DFT results

Q: What does DFT-HSE06 give for a neutral As vacancy (site 2 of 2) in In3PAs2 in P21 (24-atom cell) (remark: doubtful)?
A: The total spin magnetic moment of the cell is 0.000 μB and the maximum atom-resolved spin moment is 0.000 μB.

Task: estimate the DFT-r2SCAN result for substitutional N on the O site (next to 2 Ca and 2 Sn) in Ca3Sn2O7 (calcium tin oxide) in No. 36 (1-in-14 replacement).
Answer: total spin magnetic moment of the cell 1 μB and maximum atom-resolved spin moment 0.585 μB